At the DFT-r2SCAN level, the NiCoFeMn(100) surface (space group I-4m2) (film thickness 6.9 Å) (remark: doubtful: it includes the strain energy of another functional's geometry) shows a surface energy of 1.74 J m-2.
At the DFT (LDA) level, the Bi2CuTi4(101) surface (space group I4/mcm) (film thickness 8.7 Å) (remark: doubtful: it includes the strain energy of another functional's geometry) shows a surface energy of 1.61 J m-2.
At the DFT-HSE06 level, the InZnY2(110) surface (space group P4/mmm) (film thickness 12.7 Å) (remark: doubtful: it includes the strain energy of another functional's geometry) shows a surface energy of 1.11 J m-2.
According to vdW-DF-C09, the Ag2Pt3(10-11) surface (space group R-3m) (film thickness 4.8 Å) (remark: doubtful: it includes the strain energy of another functional's geometry) has a surface energy of 2.16 J m-2.